Calculated properties

## CaGeSi3 [Fmm2]
PET-OMat-S (machine-learned potential) results
isotropic shear modulus μ (Hill approximation): 14.11 GPa
Young's modulus (Voigt–Reuss–Hill average): 39.39 GPa
ν (Hill average): 0.396
isotropic aggregate V_P: 4.966 km/s
polycrystalline transverse sound velocity: 2.060 km/s
elastic Debye temperature θ_D: 257.0 K

## B4 magnesium selenide
PET-OMAD-S (machine-learned potential) results
isotropic shear modulus μ (Hill approximation): 11.25 GPa
Young's modulus (Voigt–Reuss–Hill average): 31.34 GPa
ΔE relative to the ZB phase: -5.69 meV per atom
ν (Hill average): 0.393
isotropic aggregate V_P: 4.409 km/s
polycrystalline transverse sound velocity: 1.852 km/s

## Ag4ScY3 [Im-3m]
PET-OMAD-S (machine-learned potential) results
isotropic shear modulus μ (Hill approximation): 27.81 GPa
Young's modulus (Voigt–Reuss–Hill average): 73.84 GPa
maximum zone-centre vibrational frequency of the computational cell: 167.2 cm-1
alloy formation enthalpy from the Pm-3m parent compounds YAg and ScAg: 17.61 meV per atom
ν (Hill average): 0.328
isotropic aggregate V_P: 3.941 km/s

## Cu3Ga2Ni [P-3m1]
PET-OMat-S (machine-learned potential) results
isotropic shear modulus μ (Hill approximation): 27.96 GPa
Young's modulus (Voigt–Reuss–Hill average): 77.67 GPa
second-order elastic constant C11: 159.0 GPa
second-order elastic constant C12: 114.8 GPa
second-order elastic constant C13: 80.51 GPa
second-order elastic constant C33: 180.3 GPa

## Al4InY [P-3m1]
PET-OMat-S (machine-learned potential) results
isotropic shear modulus μ (Hill approximation): 12.83 GPa
Young's modulus (Voigt–Reuss–Hill average): 36.01 GPa
second-order elastic constant C11: 91.69 GPa
second-order elastic constant C12: 42.43 GPa
second-order elastic constant C13: 43.68 GPa
second-order elastic constant C33: 118.6 GPa

## Mg2Ni [I4/mcm]
SevenNet-l3i5 (machine-learned potential) results
isotropic shear modulus μ (Hill approximation): 25.17 GPa
Young's modulus (Voigt–Reuss–Hill average): 67.59 GPa
second-order elastic constant C11: 102.3 GPa
second-order elastic constant C12: 67.70 GPa
second-order elastic constant C13: 51.24 GPa
second-order elastic constant C33: 101.8 GPa

## Nb2Ru2Ta3V [Fmmm]
PET-OMAD-S (machine-learned potential) results
isotropic shear modulus μ (Hill approximation): 80.26 GPa
Young's modulus (Voigt–Reuss–Hill average): 213.4 GPa
maximum zone-centre vibrational frequency of the computational cell: 256.9 cm-1
alloy formation enthalpy from the P4/mmm parent compounds Ta2NbRu and V2NbRu: 30.29 meV per atom
ν (Hill average): 0.329
isotropic aggregate V_P: 4.955 km/s

## Ta4Mo [I4/m]
EAM (force field) results
isotropic shear modulus μ (Hill approximation): 76.43 GPa
Young's modulus (Voigt–Reuss–Hill average): 203.9 GPa
second-order elastic constant C11: 307.5 GPa
second-order elastic constant C12: 146.1 GPa
second-order elastic constant C13: 166.2 GPa
second-order elastic constant C33: 270.4 GPa

## CdHg2ZnTe2S2 [Amm2]
DFT-PBEsol results
isotropic shear modulus μ (Hill approximation): 15.73 GPa
Young's modulus (Voigt–Reuss–Hill average): 42.80 GPa
maximum zone-centre vibrational frequency of the computational cell: 260.0 cm-1
alloy formation enthalpy from the Amm2 parent compounds CdHg2ZnTe4 and CdHg2ZnS4: 41.62 meV per atom
ν (Hill average): 0.361
isotropic aggregate V_P: 3.286 km/s

## GeNbSi5Ta2 [C2]
PET-OMat-S (machine-learned potential) results
isotropic shear modulus μ (Hill approximation): 122.1 GPa
Young's modulus (Voigt–Reuss–Hill average): 296.5 GPa
ν (Hill average): 0.214
isotropic aggregate V_P: 6.392 km/s
polycrystalline transverse sound velocity: 3.857 km/s
elastic Debye temperature θ_D: 514.7 K

## Ag2InTi [F-43m]
PET-OMAD-S (machine-learned potential) results
isotropic shear modulus μ (Hill approximation): 27.53 GPa
Young's modulus (Voigt–Reuss–Hill average): 76.01 GPa
second-order elastic constant C11: 115.2 GPa
second-order elastic constant C12: 101.3 GPa
second-order elastic constant C44: 62.20 GPa
ν (Hill average): 0.380

## AsAuSn [P3m1]
PET-OMAD-S (machine-learned potential) results
isotropic shear modulus μ (Hill approximation): 21.72 GPa
Young's modulus (Voigt–Reuss–Hill average): 59.60 GPa
second-order elastic constant C11: 99.72 GPa
second-order elastic constant C12: 57.00 GPa
second-order elastic constant C13: 71.73 GPa
second-order elastic constant C33: 104.8 GPa

## AsBiCa4O [I4mm]
PET-OMat-S+D3(BJ) (machine-learned potential) results
isotropic shear modulus μ (Hill approximation): 38.48 GPa
Young's modulus (Voigt–Reuss–Hill average): 92.18 GPa
second-order elastic constant C11: 113.8 GPa
second-order elastic constant C12: 24.02 GPa
second-order elastic constant C13: 23.69 GPa
second-order elastic constant C33: 89.68 GPa

## CaCd3La2 [P4/mmm]
SevenNet-0 (machine-learned potential) results
isotropic shear modulus μ (Hill approximation): 9.82 GPa
Young's modulus (Voigt–Reuss–Hill average): 27.06 GPa
second-order elastic constant C11: 44.05 GPa
second-order elastic constant C12: 34.90 GPa
second-order elastic constant C13: 33.05 GPa
second-order elastic constant C33: 43.48 GPa

## Ga5N2P3 [R3m]
PET-MAD-S 1.6+D3(BJ) (machine-learned potential) results
isotropic shear modulus μ (Hill approximation): 64.16 GPa
Young's modulus (Voigt–Reuss–Hill average): 161.8 GPa
second-order elastic constant C11: 199.8 GPa
second-order elastic constant C12: 67.03 GPa
second-order elastic constant C13: 58.87 GPa
second-order elastic constant C33: 248.3 GPa

## CaLiP [P-62m]
PET-MAD-S 1.6+D3(BJ) (machine-learned potential) results
isotropic shear modulus μ (Hill approximation): 43.14 GPa
Young's modulus (Voigt–Reuss–Hill average): 101.3 GPa
second-order elastic constant C11: 94.46 GPa
second-order elastic constant C12: 21.70 GPa
second-order elastic constant C13: 28.16 GPa
second-order elastic constant C33: 127.4 GPa

## Zr2Hf3TiO2 [Imm2]
MACE-MPA-0 (machine-learned potential) results
isotropic shear modulus μ (Hill approximation): 51.56 GPa
Young's modulus (Voigt–Reuss–Hill average): 138.0 GPa
maximum zone-centre vibrational frequency of the computational cell: 414.0 cm-1
alloy formation enthalpy from the Cmmm parent compounds ZrTi2O and ZrHf2O: -0.468 meV per atom
ν (Hill average): 0.338
isotropic aggregate V_P: 4.622 km/s

## ordered PtI0.75Br1.25 [P1]
PET-OMat-S (machine-learned potential) results
isotropic shear modulus μ (Hill approximation): 2.56 GPa
Young's modulus (Voigt–Reuss–Hill average): 6.27 GPa
maximum zone-centre vibrational frequency of the computational cell: 226.3 cm-1
alloy formation enthalpy from the P21/c parent compounds PtI2 and PtBr2: 3.721 meV per atom
ν (Hill average): 0.226
isotropic aggregate V_P: 1.098 km/s

## Ba2Cl2FH [P-4m2]
DFT-PBEsol results
isotropic shear modulus μ (Hill approximation): 20.31 GPa
Young's modulus (Voigt–Reuss–Hill average): 52.76 GPa
second-order elastic constant C11: 74.70 GPa
second-order elastic constant C12: 24.81 GPa
second-order elastic constant C13: 33.81 GPa

## Mg2SnSiN4 [I-4]
PET-OMAD-S (machine-learned potential) results
isotropic shear modulus μ (Hill approximation): 70.41 GPa
Young's modulus (Voigt–Reuss–Hill average): 182.2 GPa
second-order elastic constant C11: 220.4 GPa
second-order elastic constant C12: 101.5 GPa
second-order elastic constant C13: 127.2 GPa
second-order elastic constant C33: 175.7 GPa

## magnesium boronitride (Mg3BN3) [P4/mmm]
DFT-PBEsol results
isotropic shear modulus μ (Hill approximation): 50.69 GPa
Young's modulus (Voigt–Reuss–Hill average): 133.2 GPa
second-order elastic constant C11: 277.4 GPa
second-order elastic constant C12: 21.69 GPa
second-order elastic constant C13: 51.54 GPa

## B2C2Sr [I4/mcm]
SG4 results
isotropic shear modulus μ (Hill approximation): 97.06 GPa
Young's modulus (Voigt–Reuss–Hill average): 234.9 GPa
second-order elastic constant C11: 385.7 GPa
second-order elastic constant C12: 197.7 GPa
second-order elastic constant C13: 26.27 GPa
second-order elastic constant C33: 152.9 GPa

## S6Si2Ti [P-31m]
HISS results
isotropic shear modulus μ (Hill approximation): 73.35 GPa
Young's modulus (Voigt–Reuss–Hill average): 183.6 GPa
second-order elastic constant C11: 229.0 GPa
second-order elastic constant C12: 88.20 GPa
second-order elastic constant C13: 73.85 GPa
second-order elastic constant C33: 186.9 GPa

## MgHg2Se2Te [Cm]
PET-OMat-S (machine-learned potential) results
isotropic shear modulus μ (Hill approximation): 14.00 GPa
Young's modulus (Voigt–Reuss–Hill average): 37.49 GPa
ν (Hill average): 0.339
isotropic aggregate V_P: 3.032 km/s
polycrystalline transverse sound velocity: 1.496 km/s
elastic Debye temperature θ_D: 158.4 K

## Pt3Si2 [Cmcm]
PET-OMat-S (machine-learned potential) results
isotropic shear modulus μ (Hill approximation): 71.08 GPa
Young's modulus (Voigt–Reuss–Hill average): 190.9 GPa
maximum zone-centre vibrational frequency of the computational cell: 374.8 cm-1
ν (Hill average): 0.343
isotropic aggregate V_P: 4.613 km/s
polycrystalline transverse sound velocity: 2.254 km/s

## BiK2ScTe4 [P2/m]
PET-MAD-S 1.6 (machine-learned potential) results
isotropic shear modulus μ (Hill approximation): 18.08 GPa
Young's modulus (Voigt–Reuss–Hill average): 44.99 GPa
ν (Hill average): 0.244
isotropic aggregate V_P: 3.268 km/s
polycrystalline transverse sound velocity: 1.901 km/s
elastic Debye temperature θ_D: 192.0 K

## LaNRhSi [P4/nmm]
PET-OMat-S (machine-learned potential) results
isotropic shear modulus μ (Hill approximation): 69.65 GPa
Young's modulus (Voigt–Reuss–Hill average): 179.6 GPa
second-order elastic constant C11: 192.2 GPa
second-order elastic constant C12: 104.8 GPa
second-order elastic constant C13: 104.5 GPa
second-order elastic constant C33: 285.2 GPa

## ordered Cs0.5Rb0.5NaZrO3 [Amm2]
hybrid DFT (HSE06) results
isotropic shear modulus μ (Hill approximation): 20.44 GPa
Young's modulus (Voigt–Reuss–Hill average): 54.54 GPa
maximum zone-centre vibrational frequency of the computational cell: 721.4 cm-1
ν (Hill average): 0.334
isotropic aggregate V_P: 4.353 km/s
polycrystalline transverse sound velocity: 2.173 km/s

## AlPd2Pt [P4/mmm]
PET-OMAD-S (machine-learned potential) results
isotropic shear modulus μ (Hill approximation): 68.09 GPa
Young's modulus (Voigt–Reuss–Hill average): 183.0 GPa
second-order elastic constant C11: 287.0 GPa
second-order elastic constant C12: 134.0 GPa
second-order elastic constant C13: 168.4 GPa
second-order elastic constant C33: 243.1 GPa

## AlMg5Pd [P4/mmm]
PET-MAD-S 1.6 (machine-learned potential) results
isotropic shear modulus μ (Hill approximation): 26.80 GPa
Young's modulus (Voigt–Reuss–Hill average): 68.34 GPa
second-order elastic constant C11: 86.55 GPa
second-order elastic constant C12: 28.72 GPa
second-order elastic constant C13: 39.78 GPa
second-order elastic constant C33: 67.03 GPa

## ordered Cd3BeSe2.5Te1.5 [P3m1]
DFT-PBEsol results
isotropic shear modulus μ (Hill approximation): 14.93 GPa
Young's modulus (Voigt–Reuss–Hill average): 40.72 GPa
second-order elastic constant C11: 64.33 GPa
second-order elastic constant C12: 39.66 GPa
second-order elastic constant C13: 36.47 GPa
second-order elastic constant C33: 101.3 GPa

## BiO6SbSr2 [C2/m]
DFT-PBEsol results
isotropic shear modulus μ (Hill approximation): 46.15 GPa
Young's modulus (Voigt–Reuss–Hill average): 123.8 GPa
maximum zone-centre vibrational frequency of the computational cell: 653.9 cm-1
ν (Hill average): 0.341
isotropic aggregate V_P: 5.302 km/s
polycrystalline transverse sound velocity: 2.603 km/s